VPd2Au2 (I4/mmm), neutral Pd vacancy, 25-atom cell
functional: HSE06 hybrid DFT
density of states within about 0.4 eV of the Fermi energy: 0.480 states/eV per atom